fluorinated monoclinic ZrO2(-111), with 18.0 F per nm², ligand transfer F* + SOCl2 → Cl* + SOFCl, which hands Cl to a top Zr atom (originally bonded to 5 F and 3 O), 1.33 nm² cell by RPBE//r²SCAN+rVV10 (remark: not checked against measurements; the starting site has a lower form; the surface is metastable, as it has a lower form) → binding energy of the reactant on the surface before reaction (negative if bound) 0.33 eV
H-terminated Si(100)-(2×1) (one H per dimer atom), etch step (*Si)2(*SiH)Si• + CH3F(g) → (*Si)2(*SiH)SiF + CH3(g) (the dangling bond taking F from CH3F), simulation box with 1.18 nm² in-plane area by HSE06-D3(BJ)//r²SCAN+rVV10 with a ωB97M-V cluster correction (remark: not checked against measurements) → initial-state adsorption energy Ead (negative for binding) -0.20 eV, ΔE_rxn with reactants and products at infinite separation -0.95 eV, reaction energy before product desorption (relative to isolated reactants) -1.09 eV, desorption energy E_des of the volatile product 0.14 eV
GaN(0001), with three F for every four top Ga atoms, ligand transfer F* + Hacac → acac* + HF, which hands acac to a top Ga atom (originally bonded to 3 N and 3 F), 1.40 nm² cell by RPBE//r²SCAN+rVV10 (remark: not checked against measurements; the polar slab has an unscreened field) → binding energy of the reactant on the surface before reaction (negative if bound) -1.22 eV
Si0.5Ge0.5(100)-(2×1) surface, each dimer atom capped by one Cl, etch step (*Ge)(*Si)(*SiCl)GeCl + Cl(g) → (*Si)(*SiCl)GeCl2 + *Ge• (Cl• breaking the Ge-Ge back bond), at a site where one Ge atom starts bonded to Cl at 2.16, Si at 2.41, Si at 2.47, Ge at 2.44 Å, 1.22 nm² cell by HSE06-D3(BJ)//r²SCAN+rVV10 (remark: not checked against measurements; one random arrangement of the alloy; without the halogen atom's spin-orbit coupling) → binding energy of the reactant on the surface before reaction (negative if bound) -0.24 eV
α-cristobalite SiO2(101) with 4.9 single silanols per nm², reaction O-Ta(NMe2)4* + NH2 → O-Ta(NMe2)3(NMeCH2)* + NH3 (hydrogen abstraction by a radical; following O-H* + Ta(NMe2)5 → O-Ta(NMe2)4* + HNMe2; the grafted Ta is bonded to one O of the surface), 1.63 nm² cell by RPBE//r²SCAN+rVV10 (remark: not checked against measurements; no other adsorption site was searched) → reactant Ead (negative for exothermic adsorption) -0.03 eV
otherwise hydrogen-covered (0001) face of 4H-SiC with bilayer steps, reaction H(g) + CH3* → CH4(g) (abstraction by a radical) at a surface C atom at a step's edge, neighbouring C site occupied by H, cell area 2.62 nm² by HSE06-D3(BJ)//r²SCAN+rVV10 (remark: not checked against measurements) → pre-reaction adsorption energy, negative when bound 0.00 eV, energy of the adsorbed products relative to the separated reactants, before desorption -1.40 eV, energy of desorption of the gaseous product 0.18 eV
bare GaAs(110), reaction H2S → SH* + H* (dissociative adsorption), 1.35 nm² cell by RPBE//r²SCAN+rVV10 (remark: not checked against measurements) → pre-reaction adsorption energy, negative when bound -0.24 eV, E_rxn (product vs. separated reactants) -0.32 eV
β-Si3N4(0001) with mixed NH2 (6.0 per nm²) and NH (6.0 per nm²) termination, reaction N-SiH2(NHtBu)* + NH2 → N-SiH2(NH2)* + NHtBu (ligand's substitution by a radical; following N-H* + SiH2(NHtBu)2 → N-SiH2(NHtBu)* + tBuNH2; the grafted Si is bonded to one NH of the surface), slab model with a 1.50 nm² lateral cell by rev-vdW-DF2//r²SCAN+rVV10 (remark: not checked against measurements; the surface has already gained unpaired spins) → pre-reaction adsorption energy, negative when bound -0.51 eV
Ge(110) surface with each topmost Ge atom bonded to one H atom, etch step (*Ge)(*GeH)GeBr2 + HBr(g) → (*Ge)GeBr3 + *GeH2 (HBr breaking the Ge-Ge chain bond; once the site has reacted with 1 HBr), simulation box with 1.36 nm² in-plane area by RPBE//r²SCAN+rVV10 (remark: not checked against measurements) → initial-state adsorption energy Ead (negative for binding) 0.06 eV
otherwise H-passivated diamond(001)-2×1, reaction H(g) + SiH2Cl* → SiH2* + HCl(g) (abstraction by a radical) at a surface C atom, neighbouring C site occupied by H, cell area 1.01 nm² by RPBE//r²SCAN+rVV10 (remark: not checked against measurements) → pre-reaction adsorption energy, negative when bound 0.09 eV, energy of the separated products relative to the separated reactants -0.05 eV, energy of the adsorbed products relative to the separated reactants, before desorption 0.01 eV, energy of desorption of the gaseous product -0.06 eV
bare α-Al2O3(0001), ligand transfer O* + COF2 → O-COF* + F*, which hands F to a top Al atom (originally bonded to 3 O), 1.37 nm² cell by ωB97M-V//r²SCAN+rVV10 (remark: not checked against measurements) → binding energy of the reactant on the surface before reaction (negative if bound) -1.29 eV, product energy with respect to the separated reactants -2.20 eV, ΔE (separated reactants → product, best site) -2.76 eV
(110) surface of MgF2, ligand transfer F* + BCl3 → Cl* + BFCl2, which hands Cl to a top Mg atom (originally bonded to 5 F; already with 1 Cl in place of as many F), periodic surface cell, 1.58 nm² in area by HSE06-D3(BJ)//r²SCAN+rVV10 (remark: not checked against measurements) → binding energy of the reactant on the surface before reaction (negative if bound) -1.10 eV, ΔE from separated reactants to adsorbed products, prior to desorption -0.37 eV
hydroxylated bixbyite In2O3(111) with 3.4 bridging OH/nm², reaction O-H* + SnMe(NMe2)3 → O-SnMe(NMe2)2* + HNMe2 (first ligand exchange), slab model with a 1.78 nm² lateral cell by RPBE//r²SCAN+rVV10 (remark: not checked against measurements) → pre-reaction adsorption energy, negative when bound 1.30 eV, energy of the separated products relative to the separated reactants 0.62 eV, reaction energy at the most stable site found, from separated reactants to separated products -0.28 eV, energy of the adsorbed products relative to the separated reactants, before desorption 0.83 eV, energy of desorption of the gaseous product -0.21 eV
rutile TiO2 (110) with no adsorbates, reaction N2H4 → NHNH2* + H* (dissociative adsorption), slab model with a 1.15 nm² lateral cell by HSE06-D3(BJ)//r²SCAN+rVV10 (remark: not checked against measurements; sensitive to the slab's thickness) → pre-reaction adsorption energy, negative when bound -1.92 eV, E_rxn (product vs. separated reactants) -1.48 eV
Ge(001) surface with a 2×1 surface unit cell and H termination, reaction SnCl2(g) + H* → SnHCl2* (insertion in a surface bond) at a surface Sn atom next to Ge, slab model with a 2.56 nm² lateral cell by r²SCAN+rVV10 (remark: not checked against measurements) → pre-reaction adsorption energy, negative when bound -0.84 eV, E_rxn (product vs. separated reactants) -0.87 eV
clean (110) surface of InSb, reaction In(CH3)3(g) → In(CH3)2* + CH3* (dissociative adsorption; In(CH3)2 goes to the Sb atom and CH3 to the In atom) at two bonded surface atoms (bare In and bare Sb), slab model with a 1.80 nm² lateral cell by r²SCAN+rVV10 (remark: not checked against measurements) → pre-reaction adsorption energy, negative when bound -0.86 eV, E_rxn (product vs. separated reactants) -1.34 eV